Computed values

formula & symmetry & theory & remark & energy of mixing ΔE$_{mix}$ (reference states: ZrPtGa$_2$ and HfPtGa$_2$, both in space group Cmcm) [meV/atom] \\
\hline
Ga$_4$Pt$_2$ZrHf & Amm2, no. 38 & SCAN & doubtful: it includes the strain energy of another functional's geometry & -0.096 \\